First-principles data

Q: What does HSE06 on r²SCAN geometries give for an O atom (bonded to 3 Ga at 1.84 to 1.96 Å) in In-Ga-Zn oxide (amorphous, 1:3:2 metal atomic ratio) (pristine structure from quench run 8) (remark: such values missed their lab check; a learned potential made the glass)?
A: The ¹⁷O quadrupolar coupling constant C_Q is 4.26 MHz.

Q: What does r²SCAN give for an O atom (bonded to 2 In and 1 Zn; 2.89 Å from the defect) at an O vacancy holding one H (charge -1; as H on metal; the missing O was bonded to 3 In; nearest metals In at 1.8 Å, In at 2.1 Å, In at 2.4 Å, In at 3.4 Å and In at 3.6 Å) in indium zinc oxide (amorphous, 5 In per 1 Zn) (remark: such values missed their lab check; a learned potential made the glass; it may ionize in a larger cell; metals trap two of the electrons, and in HSE06 such forms are almost never as stable as charge +1)?
A: The ¹⁷O quadrupolar coupling constant C_Q is 4.80 MHz and the electric-field-gradient (EFG) asymmetry η is 0.28.

Task: estimate the HSE06 on r²SCAN geometries result for an O atom (bonded to 1 Ga and 2 Zn; to 1 Ga and 3 Zn without the defect; 2.51 Å from the defect) at an O vacancy (charge +2; the missing O was bonded to 1 In, 1 Ga and 1 Zn; nearest metals Zn at 2.7 Å, Zn at 2.7 Å, Ga at 2.8 Å, In at 3.1 Å and Ga at 3.6 Å) in amorphous In-Ga-Zn oxide (In:Ga:Zn = 2:1:2) (remark: such values missed their lab check; a learned potential made the glass; includes a lasting rearrangement of the glass; the sign means little, as η is near 1).
Answer: ¹⁷O quadrupolar coupling constant C_Q 5.33 MHz

Q: What does LAK on r²SCAN geometries give for an O atom (bonded to 3 In and 1 Ga; 3.85 Å from the defect) at an O vacancy holding two H (charge +2; as one H on metal and a hydroxyl; the missing O was bonded to 3 In; nearest metals In at 2.1 Å, In at 2.1 Å, In at 2.2 Å, In at 3.0 Å and In at 3.5 Å) in In-Ga-Zn oxide (amorphous, 4:1:1 metal atomic ratio) (remark: such values missed their lab check; a learned potential made the glass; the structure isn't a minimum in HSE06)?
A: The ¹⁷O quadrupolar coupling constant C_Q is -1.93 MHz.